Computed values

HSE06 (partly with r2SCAN force constants) + T-matrix and Boltzmann transport predicts that an Er-on-Zn substitution in ZnInGaO4 (space group R3m) (single-mode RTA at T = 300 K, ordered approximant, net defect charge +1 e, 1×10²⁶ defects/m³, e-ph scattering omitted) (remark: the same calculation in r2SCAN missed its lab check on dopants that give free carriers; the defect's scattering is probably a little low; the real, disordered material conducts heat much less well) has a MFP at the 50% point of the phonon thermal conductivity accumulation function of 170 nm.